DFT results

formula & case & method & remark & length of the hop over the barrier [Å] & largest net move of an atom of the glass in the hop over the barrier [Å] & barrier of that single hop from its shallower side (at coarser settings) [eV] & barrier of that single hop from its deeper side (at coarser settings) [eV] \\
\hline
densified amorphous SiO2 & one HF molecule, at one cell's bottleneck, in a ring of 10 Si and 10 O atoms, centred 2.1 Å from the nearest atom of the undisturbed glass, closest contact H to O 1.61 Å & r2SCAN+rVV10 & the glass is a bond-switching model & 4.1 & 0.2 & 0.45 & 0.71 \\
organosilicate glass (SiCOH) with CH2 as a quarter of its bridges (modelled as Si32C16O48H32) & one Ar atom, at one cell's bottleneck, in a ring of 8 Si, 2 C and 6 O atoms, centred 1.72 Å from the nearest atom of the undisturbed glass, closest contact Ar to H 2.66 Å & r2SCAN+rVV10 & the glass is a bond-switching model & 7.6 & 0.1 & 0.74 & 0.87 \\